DFT-HSE06 gives SrGeN$_2$ (No. 15) a calculated band gap of 3.64 eV. DFT-HSE06 gives CaAs$_2$O$_6$ (No. 162) a calculated band gap of 5.71 eV.